{"formula": "Nb2SrO6", "sg": "Pbam", "xc": "r2SCAN", "formation energy per atom [eV per atom]": -3.1}